DFT results

compound  space group  theory  states at Fermi level with spin-orbit coupling [per eV per atom]
monoclinic IrLa₂Sn₂  C2/m  DFT (r2SCAN)  0.46